First-principles data

According to rev-vdW-DF2, the band of the O-H stretch of weakly hydrogen-bonded OH bonded to Si (2 modes per cell) at the reacting site after the step O-H* + SiMe3(NMe2) → O-SiMe3* + HNMe2 on OH-terminated α-cristobalite SiO2(101) with 4.9 single Si-OH groups per nm² (lateral cell size 1.6 nm²) (remark: such values missed their lab check in r2SCAN+rVV10; the product may have lower forms) has a harmonic vibrational frequency (intensity-weighted average) of 3640 1/cm.